Computed values

Within r²SCAN molecular dynamics, one impact of a neutral 25 eV Ar atom on α-quartz SiO$_2$(0001) with 9.7 geminal silanols per nm² after 9.7 OH per nm² were exchanged for Cl (straight down the normal, aimed 1.93 Å off the Cl atom sitting 0.7 Å above the top and 0.54 Å off the O atom sitting 1.4 Å below the top, slab at 0 K) (remark: the total energy wasn't well conserved; one trajectory, not a mean) is found to have a max. recoil energy (target Si atoms) of 2.18 eV, a max. recoil energy (target O atoms) of 8.96 eV and a max. recoil energy (target Cl atoms) of 1.13 eV.